First-principles data

Crystal, System, Theory, Remark, Result
SiBrI* → SiBr* + I* on the Si-terminated tetragonal WSi2(112) surface, -, harmonic transition-state theory on r2SCAN+rVV10//rev-vdW-DF2, the same calculation in rev-vdW-DF2 missed its lab check on barriers; the saddle is mainly another motion than the bond's breaking, "log10 of the forward rate constant in s⁻¹ (200 °C) 11.4; log10 of the forward rate constant in s⁻¹ (300 °C) 11.5; log10 of the forward rate constant in s⁻¹ (400 °C) 11.6; log10 of the backward rate constant in s⁻¹ (300 °C, per site at unit coverages) 8.5"
reaction Ru(dmpd)* → Ru* + dmpd* on Ru(10-15), "dmpd: 2,4-dimethylpentadienyl", harmonic transition-state theory on rev-vdW-DF2, this method missed its lab check on barriers; an earlier saddle may be higher, "log10 of the forward rate constant in s⁻¹ (200 °C) 9.8; log10 of the forward rate constant in s⁻¹ (300 °C) 10.3; log10 of the forward rate constant in s⁻¹ (400 °C) 10.6; log10 of the backward rate constant in s⁻¹ (300 °C, per site at unit coverages) 7.9"
the reaction CH3NH2* → CH3* + NH2* on Si-terminated Mo3Si(110), -, harmonic transition-state theory on r2SCAN+rVV10//rev-vdW-DF2, the same calculation in rev-vdW-DF2 missed its lab check on barriers, "log10 of the forward rate constant in s⁻¹ (200 °C) -9.1; log10 of the forward rate constant in s⁻¹ (300 °C) -5.1; log10 of the forward rate constant in s⁻¹ (400 °C) -2.3; log10 of the backward rate constant in s⁻¹ (300 °C, per site at unit coverages) -11.3; log10 of the reaction probability per collision from the gas (300 °C) -11.0"
decomposition of adsorbed TiH(NH2) to adsorbed TiH and adsorbed NH2 on N/Ti-terminated TiN(100), -, harmonic transition-state theory on r2SCAN+rVV10//rev-vdW-DF2, the same calculation in rev-vdW-DF2 missed its lab check on barriers, "log10 of the forward rate constant in s⁻¹ (200 °C) -8.2; log10 of the forward rate constant in s⁻¹ (300 °C) -4.6; log10 of the forward rate constant in s⁻¹ (400 °C) -2.0; log10 of the backward rate constant in s⁻¹ (300 °C, per site at unit coverages) 10.6"
H loss from Mo(N(CH3)2)4* to give Mo(CH3NCH2)(N(CH3)2)3* and H* on Mo(110) in the presence of 11.4 O adatoms per nm², slab cell with a surface area of 1.75 nm², harmonic transition-state theory on rev-vdW-DF2, "this method missed its lab check on clean surfaces' barriers; includes a transfer of charge that depends on the cell, and is probably overstated; an adsorbed state may be short-lived; it may split as it lands; the layer has a lower arrangement that the search missed; may be too fast, as any rise to the separated fragments isn't counted", log10 of the forward rate constant in s⁻¹ (200 °C) 5.8; log10 of the forward rate constant in s⁻¹ (300 °C) 6.7; log10 of the forward rate constant in s⁻¹ (400 °C) 7.4
the reaction C2H4* → CH2CH* + H* on Al/Sc-terminated Al3Sc(111), -, harmonic transition-state theory on r2SCAN+rVV10//rev-vdW-DF2, the same calculation in rev-vdW-DF2 missed its lab check on barriers, "log10 of the forward rate constant in s⁻¹ (200 °C) 2.8; log10 of the forward rate constant in s⁻¹ (300 °C) 4.6; log10 of the forward rate constant in s⁻¹ (400 °C) 5.9; log10 of the backward rate constant in s⁻¹ (300 °C, per site at unit coverages) 5.2; log10 of the reaction probability per collision from the gas (300 °C) -2.3"
the reaction Co(iPr-amd)* → Co* + iPr-amd* on Co/Si-terminated CoSi(100), "iPr-amd: N,N'-diisopropylacetamidinate", harmonic transition-state theory on optB88-vdW//rev-vdW-DF2, the same calculation in rev-vdW-DF2 missed its lab check on barriers; DFT didn't follow the whole path, "log10 of the forward rate constant in s⁻¹ (200 °C) -0.6; log10 of the forward rate constant in s⁻¹ (300 °C) 1.9; log10 of the forward rate constant in s⁻¹ (400 °C) 3.6; log10 of the backward rate constant in s⁻¹ (300 °C, per site at unit coverages) 4.1"
the reaction Pt(CH3)2(cod)* + H* → Pt(CH3)(cod)* + CH4* on Si-terminated PtSi(011) (axes b < a < c), "cod: 1,5-cyclooctadiene", harmonic transition-state theory on r2SCAN+rVV10//rev-vdW-DF2, the same calculation in rev-vdW-DF2 missed its lab check on barriers, "log10 of the forward rate constant in s⁻¹ (200 °C, per site at unit coverages) 2.0; log10 of the forward rate constant in s⁻¹ (300 °C, per site at unit coverages) 3.8; log10 of the forward rate constant in s⁻¹ (400 °C, per site at unit coverages) 5.1; log10 of the backward rate constant in s⁻¹ (300 °C, per site at unit coverages) -0.5"
surface reaction Ta(NH2)(HI)I* → Ta(NH2)I* + HI* on the N termination of ε-phase TaN(10-11), -, harmonic transition-state theory on rev-vdW-DF2, "this method missed its lab check on barriers; only an estimate, as no saddle converged", "log10 of the forward rate constant in s⁻¹ (200 °C) 9.8; log10 of the forward rate constant in s⁻¹ (300 °C) 10.3; log10 of the forward rate constant in s⁻¹ (400 °C) 10.7; log10 of the backward rate constant in s⁻¹ (300 °C, per site at unit coverages) 6.7"
"cyclopentadienyl dissociation to cyclo[CCHCHCHCH] + H on CoSi2(110) (Co/Si-terminated, all species adsorbed)", -, harmonic transition-state theory on optB88-vdW//rev-vdW-DF2, the same calculation in rev-vdW-DF2 missed its lab check on barriers, "log10 of the forward rate constant in s⁻¹ (200 °C) 1.6; log10 of the forward rate constant in s⁻¹ (300 °C) 3.8; log10 of the forward rate constant in s⁻¹ (400 °C) 5.3; log10 of the backward rate constant in s⁻¹ (300 °C, per site at unit coverages) 5.2"
MoO(NH)Cl2* dissociation to MoONCl2* and H* on the Mo/N termination of β-Mo2N(001), -, harmonic transition-state theory on r2SCAN+rVV10//rev-vdW-DF2, the same calculation in rev-vdW-DF2 missed its lab check on barriers, "log10 of the forward rate constant in s⁻¹ (200 °C) 1.6; log10 of the forward rate constant in s⁻¹ (300 °C) 3.6; log10 of the forward rate constant in s⁻¹ (400 °C) 5.0; log10 of the backward rate constant in s⁻¹ (300 °C, per site at unit coverages) 3.0"
reaction Ti(N(CH3)2)2Cl* + Al(CH3)2Cl2* → Ti(N(CH3)2)2(CH3)Cl* + Al(CH3)Cl2* on Al-terminated γ-TiAl(110), -, harmonic transition-state theory on optB88-vdW//rev-vdW-DF2, "the same calculation in rev-vdW-DF2 missed its lab check on barriers; the program warned about an electronic state; close to its periodic image, so may depend on the cell's size; only an estimate, as no saddle converged", "log10 of the forward rate constant in s⁻¹ (200 °C, per site at unit coverages) -3.2; log10 of the forward rate constant in s⁻¹ (300 °C, per site at unit coverages) -1.0; log10 of the forward rate constant in s⁻¹ (400 °C, per site at unit coverages) 0.6; log10 of the backward rate constant in s⁻¹ (300 °C, per site at unit coverages) 1.1"